Relaxed structures from a DFT study of a Ge dangling bond (backed by three Ge) near the interface of GeO2 on Ge(111)

They can include metastable forms and reference structures, such as a clean host or a free molecule. Learned potentials proposed many of the starting structures, and made any amorphous part.

A reaction's end (Ge119H5O64, net moment 1 μB), relaxed in r2SCAN:
188
Lattice="12.0419 0 0 -2.007 10.4286 0 0.332 0.7601 27.855" pbc="T T T"
Ge 4.2 0.214 0.799
Ge 6.18 3.688 0.786
Ge 2.09 3.612 0.936
Ge 4.092 7.22 0.858
Ge 11.908 0.303 0.995
Ge -0.03 7.147 0.963
Ge 10.079 3.749 1.137
Ge 8.119 0.234 1.188
Ge 8.163 7.277 1.19
Ge 0.014 9.554 1.465
Ge 4.151 2.529 1.632
Ge 2.076 6.014 1.583
Ge 6.085 6.031 1.6
Ge 0.056 2.581 1.829
Ge 4.071 9.462 1.801
Ge 8.073 2.575 1.854
Ge 10.088 6.032 1.977
Ge 8.069 9.526 2.048
Ge 0.057 9.53 4.039
Ge 4.117 2.536 4.121
Ge 2.064 6.016 4.086
Ge 6.086 6.011 4.107
Ge 4.079 9.495 4.239
Ge 0.077 2.563 4.263
Ge 8.076 2.58 4.287
Ge 10.101 6.021 4.386
Ge 8.094 9.509 4.434
Ge 4.066 4.861 4.94
Ge 2.096 1.386 4.981
Ge 6.075 1.388 5.046
Ge 2.03 8.337 4.952
Ge 10.092 1.434 5.094
Ge 0.101 4.871 5.072
Ge 8.039 4.89 5.095
Ge 6.054 8.295 5.061
Ge 10.143 8.367 5.097
Ge 4.058 4.857 7.413
Ge 2.043 8.337 7.439
Ge 2.088 1.387 7.46
Ge 6.082 1.399 7.491
Ge 10.089 1.425 7.524
Ge 0.088 4.856 7.517
Ge 8.043 4.88 7.543
Ge 6.055 8.309 7.509
Ge 10.117 8.354 7.557
Ge 4.082 0.228 8.279
Ge 12.098 0.267 8.307
Ge 2.09 3.696 8.33
Ge 6.019 3.712 8.328
Ge 10.076 3.744 8.316
Ge 0.071 7.162 8.33
Ge 4.028 7.152 8.283
Ge 6.075 10.646 8.285
Ge 8.065 7.192 8.358
Ge 4.037 7.14 10.747
Ge 6.09 10.646 10.732
Ge 2.102 10.663 10.729
Ge 2.096 3.703 10.811
Ge 5.998 3.705 10.792
Ge 10.057 3.744 10.761
Ge 0.065 7.148 10.774
Ge 8.043 7.177 10.829
Ge 10.09 10.71 10.754
Ge 0.07 9.504 11.415
Ge 8.022 2.553 11.495
Ge 4.089 9.456 11.518
Ge 0.032 2.619 11.572
Ge 10.066 6.045 11.624
Ge 8.097 9.513 11.592
Ge 4.046 2.49 11.732
Ge 2.056 6.013 11.688
Ge 6.003 6.002 11.677
Ge 0.082 9.481 13.802
Ge 8.025 2.581 13.923
Ge 0.035 2.673 14.024
Ge 4.152 9.43 13.954
Ge 10.005 6.029 14.092
Ge 8.135 9.518 14.055
Ge 5.952 5.945 14.186
Ge 2.022 6.042 14.189
Ge 4.038 2.406 14.269
Ge 10.042 1.468 14.631
Ge 10.19 8.372 14.745
Ge 2.07 8.454 14.748
Ge 6.166 1.248 14.832
Ge 1.873 1.269 14.762
Ge 7.994 4.835 14.831
Ge 6.158 8.304 14.84
Ge -0.036 4.973 14.98
Ge 3.916 4.714 15.078
O 1.209 0.991 16.412
O 9.759 1.817 16.354
O 6.538 0.617 16.482
O 10.69 8.484 16.481
O 1.934 8.94 16.484
O 6.541 8.368 16.604
H 9.79 3.861 16.75
O 3.794 4.349 16.83
H 9.65 4.582 16.871
O 4.098 7.299 17.188
Ge -1.266 10.004 17.342
Ge 0.244 5.361 17.438
O 6.747 3.051 17.697
O 6.414 5.734 17.676
Ge 2.539 7.891 17.746
O 1.552 6.482 17.788
Ge 5.739 7.347 17.773
Ge 10.135 1.222 17.935
O 9.134 10.234 17.921
Ge 6.985 1.345 17.997
O 1.107 3.905 17.999
Ge 2.839 3.868 18.209
O 10.976 5.943 18.452
O 8.558 0.922 18.618
O 3.188 2.18 18.551
O -0.102 9.948 18.641
O 10.961 2.538 18.729
Ge 6.914 4.437 18.734
O 8.595 4.537 19.165
O 5.923 0.829 19.254
O 8.653 7.366 19.296
O 2.732 8.574 19.321
O 5.874 7.938 19.406
Ge 2.413 0.951 19.538
Ge 9.608 5.914 19.522
O 3.375 4.865 19.557
O 6.069 4.227 20.246
Ge 3.103 10.049 20.175
Ge 11.701 2.539 20.311
Ge 7.39 8.043 20.302
O 7.71 9.736 20.449
O 1.038 1.49 20.452
O 1.608 10.806 20.66
O 0.199 4.122 20.773
Ge 4.473 4.567 20.87
O 10.058 5.855 21.197
O 10.417 1.993 21.37
O 4.04 9.66 21.58
O 0.657 6.695 21.718
O 7.248 7.103 21.779
Ge 7.912 10.808 21.801
O 3.946 3.226 21.862
Ge -0.459 5.325 21.875
O 4.576 6.004 21.852
O 0.231 9.478 22.631
O 9.285 10.106 22.634
O 6.42 10.86 22.688
Ge 5.902 6.638 22.801
Ge 0.89 7.887 22.957
Ge 3.947 9.064 23.213
H 11.405 4.814 23.282
O 2.083 1.804 23.408
O 2.568 8.004 23.381
Ge 3.39 2.963 23.487
H 8.591 0.648 23.618
O 5.315 8.059 23.62
O 6.38 5.413 23.996
Ge 0.067 10.582 23.979
O 2.767 4.451 24.176
O -0.088 7.38 24.324
Ge 9.204 9.812 24.332
O 4.044 10.34 24.415
O 8.769 8.145 24.513
O 4.657 2.398 24.567
O -1.303 10.253 24.994
O 7.978 10.865 24.997
O 1.338 10.315 25.153
Ge 4.826 0.797 25.29
Ge 6.182 5.48 25.747
O 9.912 3.104 25.75
Ge 2.933 5.049 25.808
O 9.239 5.79 25.847
Ge 0.412 6.723 25.843
O -0.139 5.068 25.945
O 2.144 6.597 25.979
Ge 8.495 7.348 26.024
O 4.532 5.531 26.263
O 6.792 7.037 26.272
Ge 10.091 1.485 26.386
Ge 10.317 4.602 26.576
O 6.852 4.278 26.855
O 5.194 0.967 26.973
O 2.388 3.933 27.035
O -0.178 7.768 27.092
O 11.642 1.363 27.183
H 4.406 8.145 27.197
O 8.672 0.994 27.271
O 8.926 8.409 27.328

A reaction's end (Ge119H5O64, net moment 1 μB), relaxed in r2SCAN:
188
Lattice="12.0419 0 0 -2.007 10.4286 0 0.332 0.7601 27.855" pbc="T T T"
Ge 4.168 0.163 0.819
Ge 6.165 3.653 0.794
Ge 2.076 3.58 0.907
Ge 4.079 7.185 0.852
Ge 11.884 0.248 0.983
Ge -0.036 7.106 0.98
Ge 10.07 3.701 1.11
Ge 8.1 0.2 1.173
Ge 8.158 7.231 1.185
Ge -0.009 9.506 1.484
Ge 4.131 2.488 1.618
Ge 2.069 5.972 1.583
Ge 6.073 5.996 1.594
Ge 0.047 2.53 1.802
Ge 8.063 2.535 1.846
Ge 4.056 9.423 1.799
Ge 10.077 5.975 1.962
Ge 8.044 9.48 2.036
Ge 0.046 9.466 4.045
Ge 4.104 2.482 4.109
Ge 2.057 5.955 4.082
Ge 6.076 5.961 4.095
Ge 0.068 2.497 4.24
Ge 4.069 9.441 4.234
Ge 8.065 2.524 4.277
Ge 10.089 5.948 4.365
Ge 8.079 9.448 4.421
Ge 4.063 4.806 4.93
Ge 2.086 1.323 4.969
Ge 6.063 1.332 5.039
Ge 2.027 8.272 4.951
Ge 10.079 1.372 5.079
Ge 0.091 4.802 5.053
Ge 8.023 4.832 5.081
Ge 6.039 8.238 5.057
Ge 10.127 8.29 5.067
Ge 2.082 1.306 7.443
Ge 4.062 4.794 7.401
Ge 2.047 8.257 7.438
Ge 6.072 1.332 7.489
Ge 10.075 1.348 7.507
Ge 0.079 4.772 7.496
Ge 8.028 4.814 7.524
Ge 6.043 8.243 7.503
Ge 10.107 8.256 7.515
Ge 10.078 10.587 8.247
Ge 2.096 3.622 8.286
Ge 6.014 3.643 8.328
Ge 10.054 3.669 8.29
Ge 0.068 7.079 8.3
Ge 4.033 7.078 8.307
Ge 8.05 7.123 8.343
Ge 2.069 10.577 8.271
Ge 6.063 10.574 8.287
Ge 10.036 3.657 10.728
Ge 0.07 7.052 10.738
Ge 2.093 10.571 10.722
Ge 6.077 10.564 10.741
Ge 10.075 10.571 10.675
Ge 2.106 3.614 10.751
Ge 5.996 3.631 10.794
Ge 4.051 7.055 10.785
Ge 8.028 7.103 10.812
Ge 0.036 2.481 11.384
Ge 0.056 9.401 11.391
Ge 8.007 2.462 11.509
Ge 10.06 5.975 11.564
Ge 4.076 9.383 11.555
Ge 8.085 9.431 11.608
Ge 4.041 2.402 11.703
Ge 2.054 5.907 11.666
Ge 6.019 5.917 11.724
Ge 0.05 2.459 13.77
Ge 0.084 9.348 13.779
Ge 8.007 2.453 13.939
Ge 10.046 5.925 14.001
Ge 4.13 9.342 14.007
Ge 8.14 9.422 14.091
Ge 4.028 2.319 14.232
Ge 2.018 5.878 14.166
Ge 6.024 5.847 14.252
Ge 10.071 1.398 14.593
Ge 1.877 1.153 14.68
Ge -0.048 4.689 14.716
Ge 2.046 8.28 14.721
Ge 8.099 4.716 14.82
Ge 10.197 8.258 14.762
Ge 6.12 1.168 14.912
Ge 6.145 8.233 14.868
Ge 3.95 4.622 15.049
H -0.212 4.477 16.224
O 1.197 0.946 16.331
O 10.057 2.058 16.254
H 8.371 4.642 16.312
O 1.757 8.716 16.444
O 10.611 8.449 16.517
O 6.345 0.684 16.64
O 6.377 8.451 16.647
O 3.808 4.279 16.797
O 3.974 7.186 17.247
Ge -1.312 10.006 17.313
O 6.697 3.175 17.643
O 6.382 5.802 17.584
Ge 10.208 1.402 17.846
Ge 5.631 7.36 17.789
Ge 2.611 8.125 17.846
O 9.106 10.335 17.893
Ge 0.474 5.99 17.986
Ge 6.956 1.5 18.061
Ge 2.893 3.916 18.228
O 1.215 4.367 18.166
O 8.604 1.099 18.445
O 3.024 2.191 18.496
O -0.15 9.96 18.623
O 11.076 2.633 18.731
Ge 6.953 4.556 18.659
O 1.572 7.127 18.807
O 3.325 9.375 18.784
O 8.674 4.669 18.904
O 11.062 6.146 18.919
Ge 2.343 0.953 19.538
O 3.604 4.823 19.542
O 8.615 7.445 19.487
O 5.775 7.799 19.466
O 6.147 1.332 19.606
Ge 9.535 5.97 19.689
Ge 3.238 10.391 20.189
O 6.286 4.452 20.277
Ge 11.674 2.548 20.367
Ge 7.255 8.085 20.371
O 7.373 9.813 20.411
O 1 1.47 20.509
O 1.611 10.847 20.607
Ge 4.654 4.591 20.894
O 0.172 4.089 20.951
O 10.321 2.001 21.331
O 9.832 5.616 21.367
O 4.002 9.634 21.547
O 0.409 6.717 21.739
Ge 7.721 10.85 21.762
O 4.195 3.227 21.898
O 4.571 6.024 21.879
O 7.183 7.245 21.908
Ge -0.601 5.28 21.995
O 9.06 10.019 22.533
O 0.124 9.523 22.57
O 6.272 11.006 22.707
Ge 5.84 6.689 22.875
Ge 0.753 7.927 22.93
Ge 3.835 9.08 23.192
O 2.162 1.877 23.282
O 2.45 8.023 23.282
H 11.345 4.82 23.427
Ge 3.474 3.016 23.471
H 8.496 0.736 23.639
O 5.174 8.076 23.689
Ge 0.015 10.674 23.887
O 6.328 5.432 24.028
O 2.825 4.502 24.139
Ge 9.121 9.822 24.246
O -0.154 7.471 24.361
O 3.922 10.371 24.368
O 8.832 8.135 24.514
O 4.627 2.441 24.667
O -1.42 10.456 24.827
O 7.89 10.822 24.981
O 1.228 10.364 25.112
Ge 4.737 0.801 25.305
O 9.949 3.073 25.717
Ge 2.937 5.072 25.789
Ge 6.168 5.492 25.78
O 9.214 5.755 25.838
Ge 0.399 6.747 25.829
O -0.148 5.087 25.915
O 2.134 6.618 25.92
Ge 8.516 7.337 26.015
O 4.518 5.552 26.311
O 6.805 7.051 26.266
Ge 10.072 1.449 26.362
Ge 10.319 4.579 26.548
O 6.837 4.27 26.862
O 5.133 0.86 26.985
O 2.362 3.947 26.994
O -0.171 7.766 27.105
O 11.616 1.281 27.166
H 4.391 8.117 27.193
O 8.643 1.003 27.257
O 8.949 8.376 27.334

A reaction's end (Ge119H5O64, net moment 1 μB), relaxed in r2SCAN:
188
Lattice="12.0419 0 0 -2.007 10.4286 0 0.332 0.7601 27.855" pbc="T T T"
Ge 4.204 0.208 0.787
Ge 6.187 3.689 0.82
Ge 2.091 3.624 0.93
Ge 4.105 7.227 0.861
Ge 11.912 0.303 0.983
Ge -0.017 7.158 0.974
Ge 10.094 3.757 1.135
Ge 8.134 0.241 1.176
Ge 8.174 7.281 1.209
Ge 0.021 9.562 1.476
Ge 4.151 2.527 1.625
Ge 2.088 6.024 1.586
Ge 6.094 6.037 1.614
Ge 0.066 2.58 1.827
Ge 4.084 9.472 1.797
Ge 8.092 2.578 1.861
Ge 10.103 6.037 1.981
Ge 8.078 9.534 2.051
Ge 0.069 9.537 4.05
Ge 4.124 2.537 4.119
Ge 2.08 6.024 4.085
Ge 6.099 6.018 4.115
Ge 4.095 9.504 4.239
Ge 0.09 2.566 4.263
Ge 8.093 2.586 4.296
Ge 10.117 6.026 4.388
Ge 8.107 9.517 4.438
Ge 4.08 4.865 4.938
Ge 2.106 1.391 4.993
Ge 6.087 1.396 5.049
Ge 2.047 8.342 4.956
Ge 10.108 1.439 5.104
Ge 0.12 4.878 5.067
Ge 8.054 4.9 5.1
Ge 6.067 8.301 5.067
Ge 10.155 8.371 5.101
Ge 4.077 4.863 7.41
Ge 2.064 8.341 7.445
Ge 2.101 1.393 7.474
Ge 6.099 1.407 7.497
Ge 10.109 1.432 7.533
Ge 0.114 4.867 7.511
Ge 8.063 4.896 7.548
Ge 6.073 8.313 7.517
Ge 10.133 8.358 7.561
Ge 4.099 0.232 8.282
Ge 12.111 0.263 8.322
Ge 2.112 3.707 8.331
Ge 6.04 3.724 8.325
Ge 10.102 3.76 8.301
Ge 0.089 7.17 8.337
Ge 4.048 7.152 8.297
Ge 6.095 10.649 8.287
Ge 8.084 7.206 8.381
Ge 10.095 3.768 10.739
Ge 6.111 10.647 10.734
Ge 2.121 10.663 10.73
Ge 2.126 3.72 10.81
Ge 6.027 3.722 10.787
Ge 4.058 7.137 10.767
Ge 0.087 7.155 10.784
Ge 10.102 10.702 10.771
Ge 8.067 7.198 10.862
Ge 8.066 2.568 11.439
Ge 0.091 9.509 11.44
Ge 0.061 2.621 11.532
Ge 4.108 9.457 11.52
Ge 10.092 6.054 11.646
Ge 4.078 2.496 11.711
Ge 2.069 6.023 11.72
Ge 6.035 6.011 11.703
Ge 8.102 9.534 11.657
Ge 8.063 2.59 13.85
Ge 0.101 9.493 13.833
Ge 0.053 2.649 13.965
Ge 4.159 9.427 13.956
Ge 10.039 6.036 14.123
Ge 8.12 9.545 14.147
Ge 4.07 2.431 14.235
Ge 6.002 5.945 14.221
Ge 2.006 6.057 14.234
Ge 1.912 1.302 14.741
Ge 10.057 1.525 14.679
Ge 6.217 1.278 14.754
Ge 8.047 4.8 14.838
Ge 10.198 8.404 14.775
Ge 2.085 8.477 14.798
Ge 6.141 8.303 14.91
Ge 3.931 4.736 15.04
Ge -0.037 4.894 14.986
O 6.88 0.76 16.341
O 1.293 1.107 16.421
O 9.909 2.146 16.355
O -1.374 8.614 16.511
O 2.072 9.035 16.52
H 8.596 6.535 16.73
O 6.395 8.344 16.698
O 3.774 4.289 16.764
H 8.96 7.13 16.992
O 3.988 7.16 17.303
Ge -1.264 10.145 17.343
Ge 0.208 5.242 17.444
O 1.337 6.581 17.39
O 6.301 5.617 17.63
Ge 5.642 7.235 17.821
Ge 2.44 7.848 17.761
Ge 10.178 1.491 17.937
O 9.143 10.464 17.909
Ge 6.996 1.261 17.994
O 6.311 2.87 18.037
Ge 2.943 3.858 18.218
O 1.208 3.979 18.188
O 10.999 5.855 18.513
O 8.611 1.194 18.65
O 3.281 2.177 18.559
O -0.09 9.994 18.629
Ge 6.832 4.371 18.739
O 11.046 2.733 18.808
O 8.571 4.412 18.814
O 4.079 10.504 18.865
O 8.637 7.205 19.408
O 2.449 8.35 19.424
Ge 2.495 0.955 19.539
O 3.563 4.883 19.509
Ge 9.557 5.709 19.463
O 5.833 7.714 19.484
Ge 3.106 9.821 20.12
Ge 7.355 7.929 20.346
Ge 11.791 2.543 20.385
O 6.218 4.444 20.38
O 7.628 9.643 20.358
O 1.13 1.49 20.466
O 1.768 10.836 20.593
Ge 4.554 4.622 20.914
O 0.317 4.041 21.052
O 9.913 5.418 21.137
O 10.458 1.892 21.315
O 4.072 9.52 21.528
O 0.37 6.747 21.687
Ge 7.881 10.721 21.7
O 4.014 3.252 21.863
Ge -0.578 5.267 21.941
O 4.54 6.035 21.926
O 7.228 7.165 21.918
O 0.19 9.537 22.571
O 9.207 9.973 22.567
O 6.39 10.835 22.589
Ge 5.866 6.654 22.887
Ge 0.764 7.916 22.908
Ge 3.865 9.014 23.188
O 2.463 7.971 23.265
O 2.088 1.849 23.359
H 11.249 4.91 23.388
H 8.562 0.703 23.496
Ge 3.401 2.998 23.475
O 5.205 8.031 23.726
Ge 0.026 10.629 23.932
O 6.351 5.406 24.05
O 2.778 4.484 24.166
O -0.145 7.471 24.342
Ge 9.148 9.807 24.283
O 3.941 10.348 24.321
O 8.74 8.145 24.539
O 4.627 2.418 24.595
O -1.367 10.322 24.913
O 7.951 10.898 24.945
O 1.268 10.337 25.131
Ge 4.771 0.793 25.27
O 9.941 3.118 25.745
Ge 2.917 5.078 25.802
Ge 6.162 5.48 25.798
Ge 0.406 6.777 25.828
O -0.146 5.119 25.916
O 9.216 5.788 25.871
O 2.14 6.638 25.926
Ge 8.483 7.351 26.051
O 4.51 5.528 26.314
O 6.781 7.038 26.314
Ge 10.1 1.487 26.358
Ge 10.331 4.618 26.574
O 6.841 4.271 26.888
O 5.174 0.905 26.951
O 2.34 3.972 27.024
O -0.164 7.801 27.101
O 11.646 1.34 27.166
H 4.422 8.15 27.201
O 8.687 1.002 27.259
O 8.93 8.414 27.346

A reaction's end (Ge119H5O64, net moment 1 μB), relaxed in r2SCAN:
188
Lattice="12.0419 0 0 -2.007 10.4286 0 0.332 0.7601 27.855" pbc="T T T"
Ge 4.205 0.206 0.781
Ge 6.186 3.683 0.819
Ge 2.091 3.618 0.942
Ge 4.103 7.22 0.86
Ge 11.913 0.3 0.979
Ge -0.02 7.153 0.969
Ge 10.091 3.752 1.137
Ge 8.135 0.234 1.173
Ge 8.172 7.279 1.204
Ge 0.022 9.558 1.473
Ge 4.152 2.52 1.631
Ge 2.085 6.019 1.586
Ge 6.094 6.032 1.611
Ge 0.063 2.576 1.831
Ge 4.083 9.466 1.793
Ge 8.089 2.571 1.861
Ge 10.1 6.034 1.978
Ge 8.08 9.531 2.051
Ge 0.07 9.532 4.049
Ge 4.125 2.53 4.125
Ge 2.078 6.019 4.085
Ge 6.099 6.014 4.112
Ge 4.093 9.499 4.237
Ge 0.087 2.563 4.267
Ge 8.093 2.581 4.298
Ge 10.116 6.024 4.385
Ge 8.107 9.515 4.439
Ge 4.079 4.861 4.934
Ge 2.103 1.386 4.993
Ge 2.047 8.337 4.958
Ge 6.089 1.388 5.055
Ge 10.106 1.436 5.112
Ge 0.118 4.876 5.069
Ge 8.055 4.897 5.097
Ge 6.067 8.297 5.065
Ge 10.155 8.368 5.101
Ge 4.076 4.859 7.404
Ge 2.064 8.334 7.448
Ge 2.095 1.388 7.474
Ge 6.1 1.398 7.506
Ge 10.108 1.432 7.544
Ge 0.112 4.869 7.513
Ge 8.064 4.895 7.544
Ge 6.074 8.31 7.515
Ge 10.132 8.355 7.561
Ge 4.09 0.226 8.282
Ge 12.108 0.257 8.329
Ge 2.11 3.704 8.326
Ge 6.041 3.722 8.314
Ge 10.1 3.765 8.309
Ge 4.052 7.144 8.295
Ge 0.087 7.172 8.344
Ge 6.098 10.641 8.298
Ge 8.082 7.204 8.383
Ge 10.098 3.782 10.749
Ge 6.124 10.638 10.748
Ge 2.108 10.657 10.734
Ge 2.125 3.719 10.803
Ge 6.032 3.72 10.77
Ge 4.065 7.129 10.765
Ge 0.088 7.171 10.791
Ge 10.104 10.691 10.779
Ge 8.059 7.196 10.864
Ge 8.068 2.563 11.426
Ge 0.059 2.615 11.52
Ge 0.078 9.508 11.5
Ge 4.101 9.454 11.503
Ge 4.085 2.497 11.688
Ge 2.07 6.024 11.709
Ge 6.032 6 11.712
Ge 10.094 6.082 11.65
Ge 8.114 9.519 11.689
Ge 8.047 2.559 13.82
Ge 0.047 2.639 13.947
Ge 4.072 9.41 13.929
Ge 0 9.47 13.914
Ge 10.059 6.043 14.111
Ge 4.077 2.437 14.197
Ge 6.017 5.934 14.226
Ge 2.015 6.055 14.219
Ge 8.059 9.533 14.185
Ge 1.924 1.328 14.726
Ge 6.207 1.255 14.734
Ge 10.047 1.518 14.669
Ge 8.082 4.772 14.794
Ge 2.017 8.469 14.809
Ge -0.021 4.884 14.949
Ge 6.043 8.304 14.9
Ge 3.936 4.731 15.034
Ge 9.557 8.048 15.433
O 6.884 0.748 16.319
O 9.903 2.152 16.342
H 8.224 4.598 16.303
O -1.065 8.832 16.259
O 1.42 1.256 16.458
O 2.151 9.055 16.518
H 8.739 7.502 16.608
O 3.732 4.228 16.741
O 6.258 8.309 16.697
Ge -1.163 10.251 17.286
Ge 0.189 5.264 17.385
O 1.154 6.723 17.407
O 3.894 7.028 17.368
O 6.265 5.585 17.691
O 9.179 10.413 17.729
Ge 5.559 7.185 17.841
Ge 2.398 7.854 17.772
Ge 10.194 1.433 17.892
Ge 7.007 1.225 17.977
O 6.31 2.826 18.048
Ge 2.923 3.893 18.233
O 1.194 4.076 18.224
O 10.819 5.809 18.278
O 8.634 1.112 18.609
O 3.268 2.235 18.648
O -0.079 10.053 18.639
O 11.105 2.627 18.779
Ge 6.792 4.322 18.784
O 8.528 4.331 18.913
O 4.085 10.478 18.859
O 8.516 7.152 19.265
Ge 9.504 5.704 19.395
O 2.419 8.363 19.434
O 3.558 4.93 19.509
O 5.766 7.744 19.481
Ge 2.503 0.986 19.598
Ge 3.11 9.819 20.124
Ge 7.318 7.908 20.296
O 7.689 9.606 20.335
Ge 11.774 2.508 20.396
O 6.165 4.373 20.419
O 1.131 1.484 20.539
O 1.789 10.849 20.621
Ge 4.506 4.613 20.933
O 0.253 4.042 21.013
O 9.937 5.576 21.067
O 10.424 1.868 21.305
O 4.078 9.505 21.527
O 0.438 6.725 21.689
Ge 7.893 10.679 21.691
O 3.905 3.249 21.853
Ge -0.593 5.297 21.905
O 7.223 7.132 21.865
O 4.529 6.017 21.957
O 0.216 9.518 22.579
O 9.232 9.972 22.57
O 6.398 10.762 22.577
Ge 5.881 6.642 22.877
Ge 0.8 7.899 22.916
Ge 3.89 9.009 23.191
H 11.175 4.932 23.34
O 2.493 7.963 23.296
O 2.047 1.822 23.401
H 8.563 0.64 23.482
Ge 3.353 2.978 23.484
O 5.241 8.031 23.713
O 6.384 5.407 24.046
Ge 0.025 10.593 23.951
O 2.74 4.465 24.18
O -0.131 7.444 24.333
Ge 9.146 9.79 24.286
O 3.957 10.345 24.325
O 8.701 8.134 24.53
O 4.614 2.402 24.567
O -1.36 10.252 24.934
O 7.962 10.9 24.934
O 1.279 10.317 25.14
Ge 4.776 0.788 25.264
O 9.931 3.112 25.747
Ge 2.909 5.064 25.81
Ge 6.166 5.467 25.793
Ge 0.403 6.762 25.831
O -0.149 5.104 25.917
O 9.22 5.787 25.867
O 2.136 6.625 25.947
Ge 8.473 7.343 26.05
O 4.51 5.514 26.29
O 6.776 7.022 26.328
Ge 10.102 1.481 26.355
Ge 10.326 4.611 26.576
O 5.176 0.924 26.944
O 6.838 4.259 26.886
O 2.346 3.957 27.037
O -0.173 7.792 27.097
O 11.65 1.337 27.161
H 4.417 8.14 27.199
O 8.693 0.984 27.255
O 8.923 8.413 27.339

A reaction's end (Ge119H5O64, net moment 1 μB), relaxed in r2SCAN:
188
Lattice="12.0419 0 0 -2.007 10.4286 0 0.332 0.7601 27.855" pbc="T T T"
Ge 4.2 0.214 0.798
Ge 6.18 3.688 0.786
Ge 2.09 3.613 0.936
Ge 4.093 7.22 0.858
Ge 11.908 0.303 0.994
Ge -0.029 7.147 0.963
Ge 10.079 3.75 1.136
Ge 8.119 0.235 1.187
Ge 8.164 7.278 1.19
Ge 0.014 9.555 1.465
Ge 4.151 2.529 1.632
Ge 2.076 6.015 1.583
Ge 6.085 6.031 1.6
Ge 0.057 2.581 1.829
Ge 4.071 9.462 1.801
Ge 8.073 2.575 1.854
Ge 10.088 6.033 1.976
Ge 8.07 9.527 2.047
Ge 0.057 9.531 4.039
Ge 4.118 2.536 4.12
Ge 2.064 6.017 4.086
Ge 6.087 6.011 4.107
Ge 4.08 9.496 4.239
Ge 0.078 2.564 4.263
Ge 8.077 2.58 4.287
Ge 10.101 6.021 4.386
Ge 8.095 9.51 4.434
Ge 4.066 4.862 4.939
Ge 2.097 1.386 4.981
Ge 6.076 1.388 5.046
Ge 2.031 8.337 4.952
Ge 10.093 1.434 5.094
Ge 0.102 4.872 5.071
Ge 8.04 4.89 5.095
Ge 6.054 8.295 5.061
Ge 10.144 8.368 5.097
Ge 4.059 4.857 7.413
Ge 2.044 8.337 7.439
Ge 2.089 1.387 7.46
Ge 6.083 1.399 7.492
Ge 10.09 1.425 7.524
Ge 0.09 4.856 7.517
Ge 8.045 4.88 7.543
Ge 6.056 8.309 7.509
Ge 10.118 8.354 7.557
Ge 4.083 0.228 8.279
Ge 12.099 0.266 8.307
Ge 2.091 3.696 8.33
Ge 6.02 3.712 8.328
Ge 10.077 3.744 8.316
Ge 0.072 7.162 8.33
Ge 4.029 7.151 8.283
Ge 6.077 10.646 8.285
Ge 8.066 7.192 8.359
Ge 4.039 7.139 10.747
Ge 6.091 10.646 10.732
Ge 2.104 10.663 10.729
Ge 2.098 3.703 10.812
Ge 5.999 3.705 10.792
Ge 10.059 3.744 10.761
Ge 0.066 7.147 10.774
Ge 8.044 7.177 10.83
Ge 10.091 10.71 10.754
Ge 0.071 9.504 11.416
Ge 8.024 2.553 11.494
Ge 4.09 9.455 11.518
Ge 0.034 2.619 11.572
Ge 10.067 6.044 11.624
Ge 8.098 9.513 11.593
Ge 4.048 2.489 11.732
Ge 2.058 6.013 11.688
Ge 6.005 6.001 11.677
Ge 0.083 9.48 13.802
Ge 8.027 2.581 13.922
Ge 0.036 2.671 14.024
Ge 4.153 9.429 13.954
Ge 10.007 6.029 14.093
Ge 8.136 9.516 14.056
Ge 5.954 5.944 14.187
Ge 2.023 6.042 14.19
Ge 4.04 2.405 14.269
Ge 10.044 1.467 14.631
Ge 10.191 8.371 14.746
Ge 2.071 8.454 14.749
Ge 6.169 1.248 14.831
Ge 1.874 1.269 14.763
Ge 7.996 4.834 14.832
Ge 6.158 8.303 14.841
Ge -0.035 4.971 14.98
Ge 3.917 4.713 15.078
O 1.211 0.991 16.413
O 9.761 1.817 16.353
O 6.546 0.616 16.479
O -1.35 8.485 16.483
O 1.935 8.94 16.485
O 6.54 8.367 16.605
H 9.787 3.86 16.746
O 3.794 4.348 16.83
H 9.654 4.58 16.878
O 4.097 7.298 17.189
Ge -1.265 10.004 17.343
Ge 0.243 5.358 17.438
O 6.74 3.049 17.698
O 6.412 5.732 17.674
Ge 2.537 7.888 17.747
O 1.551 6.479 17.784
Ge 5.738 7.345 17.774
Ge 10.136 1.223 17.936
O 9.135 10.234 17.921
Ge 6.987 1.344 17.996
O 1.108 3.903 18
Ge 2.84 3.868 18.21
O 10.976 5.939 18.453
O 8.56 0.927 18.621
O 3.189 2.181 18.554
O -0.101 9.949 18.642
O 10.965 2.539 18.728
Ge 6.912 4.435 18.733
O 5.923 0.82 19.248
O 8.594 4.534 19.16
O 8.651 7.363 19.297
O 2.727 8.569 19.324
O 5.873 7.934 19.407
Ge 2.414 0.951 19.541
Ge 9.607 5.91 19.521
O 3.376 4.867 19.556
O 6.069 4.23 20.248
Ge 3.102 10.044 20.175
Ge 11.703 2.539 20.311
Ge 7.39 8.041 20.302
O 7.708 9.735 20.447
O 1.04 1.49 20.454
O 1.61 10.805 20.661
O 0.202 4.122 20.774
Ge 4.472 4.569 20.871
O 10.055 5.848 21.196
O 10.416 1.993 21.367
O 4.041 9.656 21.579
O 0.652 6.698 21.715
O 7.247 7.104 21.782
Ge 7.91 10.809 21.798
O 3.945 3.227 21.862
Ge -0.459 5.325 21.874
O 4.575 6.005 21.854
O 0.229 9.479 22.63
O 9.281 10.107 22.632
O 6.416 10.864 22.683
Ge 5.901 6.638 22.802
Ge 0.887 7.889 22.955
Ge 3.945 9.063 23.213
H 11.405 4.816 23.282
O 2.081 1.805 23.408
O 2.566 8.004 23.38
Ge 3.388 2.964 23.487
H 8.584 0.658 23.612
O 5.313 8.058 23.623
O 6.379 5.413 23.997
Ge 0.064 10.583 23.979
O 2.766 4.452 24.176
O -0.089 7.38 24.323
Ge 9.2 9.813 24.33
O 4.041 10.341 24.413
O 8.765 8.146 24.512
O 4.655 2.399 24.568
O -1.306 10.254 24.992
O 7.977 10.867 24.996
O 1.336 10.316 25.153
Ge 4.824 0.797 25.29
Ge 6.181 5.48 25.747
O 9.911 3.105 25.75
Ge 2.933 5.05 25.808
O 9.239 5.791 25.846
Ge 0.412 6.724 25.842
O -0.139 5.069 25.944
O 2.144 6.598 25.978
Ge 8.494 7.349 26.024
O 4.531 5.53 26.264
O 6.792 7.037 26.274
Ge 10.09 1.486 26.385
Ge 10.317 4.603 26.575
O 6.852 4.278 26.856
O 5.193 0.966 26.973
O 2.387 3.934 27.035
O -0.178 7.769 27.091
O 11.642 1.363 27.182
H 4.407 8.145 27.197
O 8.671 0.994 27.271
O 8.926 8.41 27.328
